Calculated properties

formula	symmetry	method	remark	result
Sc6MoSb2	P-62m	r²SCAN	-	mean Bader charge (Sc) 1.33 e; mean Bader charge (Mo) -3.78 e; mean Bader charge (Sb) -2.10 e
stannite-type SnCdCu₂Se₄	-	HSE06 with spin–orbit coupling	-	hole mass in the heaviest direction 0.72 m_e; hole density of states mass 0.84 m_e; effective density of valence states at 300 K 1.9e+19 per cm³
Sc6PdIn2	P-62m	r²SCAN	-	absorption of a small sphere in water (400 to 700 nm) 20 μm²/μm³; absorption of a small sphere in water (700 to 1350 nm) 6.5 μm²/μm³
Ga₂CrV₅	I4/mmm, No. 139	r²SCAN	-	theoretical band gap 0.00 eV
CuHf₃	Pm3̄n, No. 223	r²SCAN	-	colour CIELAB (L*) 85; colour CIELAB (a*) -2; colour CIELAB (b*) 7; colour CIELAB (C*) 7
U₂PaNa₃N₆	C2/m, No. 12	r²SCAN	-	electrons per atom (filled shells, U 5f) 2.7; band centre from the valence band top (filled shells, U 5f) -1.47 eV; electrons per atom (filled shells, N 2p) 3.9; band centre from the valence band top (filled shells, N 2p) -2.82 eV
PtCs₂ICl₃	Amm2, No. 38	r2SCAN+rVV10	-	volume 37.7 Å³ per atom
TbCeSe₂S	Cmcm, No. 63	r2SCAN+rVV10	-	formation energy -2.31 eV per atom
CaSr₄Te₅	I4/mmm, No. 139	HSE06	-	theoretical band gap 2.40 eV
NbErBa₂O₆	Fm3̄m, No. 225	r²SCAN	4f levels left out	gap slope with pressure 15.6 meV/GPa; theoretical gap slope with log volume -2.40 eV; theoretical least direct gap slope with log volume -2.40 eV; hydrostatic bulk modulus 154 GPa
SnTa₃	P4/mmm, No. 123	r²SCAN	-	electrons per atom (filled shells, Ta 5d) 4.1; band centre from the Fermi level (filled shells, Ta 5d) -2.18 eV; electrons per atom (filled shells, Sn 5s) 1.2; band centre from the Fermi level (filled shells, Sn 5s) -8.98 eV; electrons per atom (filled shells, Sn 5p) 2.9; band centre from the Fermi level (filled shells, Sn 5p) -3.93 eV
Mn3Pd20P6	Fm-3m	r²SCAN	metallic, and in good metals electrons carry most of the heat	bulk over shear modulus 4.13; longitudinal sound speed 4.84 km/s; transverse sound speed 2.07 km/s; mean sound speed 2.34 km/s; Debye temperature 283 K; minimum lattice thermal conductivity 0.83 W/(m K)